{"formula": "monoclinic B2PbSnTi4", "sg": "P2/m, no. 10", "xc": "HSE06 hybrid DFT", "energy of formation [eV per atom]": -0.51}